Calculated properties

We ran HSE on RuNbP [F4̄3m] and found that its elastic constant C44 is 103.2 GPa, its Poisson's ratio (Hill average) is 0.333, its longitudinal speed of sound in a polycrystal is 6.638 km/s, its transverse speed of sound in a polycrystal is 3.320 km/s and its elastic Debye temperature is 439.1 K.
We ran vdW-DF2 on K2HgSe [Fm-3m] and found that its elastic constant C44 is 9.61 GPa, its Poisson's ratio (Hill average) is 0.280, its longitudinal speed of sound in a polycrystal is 2.837 km/s, its transverse speed of sound in a polycrystal is 1.569 km/s and its elastic Debye temperature is 161.2 K.